compound & symmetry & theory & result \\
\hline
Mo$_4$ThK$_4$O$_{16}$ & I4$_1$/a & r2SCAN & Bader volume averaged over K sites 19.6 Å^3; Bader volume averaged over Th sites 17.2 Å^3; Bader volume averaged over Mo sites 10.8 Å^3; Bader volume averaged over O sites 17.5 Å^3 \\
AlPtCe & Pnma & r2SCAN & abs(m$_{spin}$) on Ce (SOC) 0.90 μB; total spin magnetic moment with spin-orbit coupling 1.08 μB per formula unit \\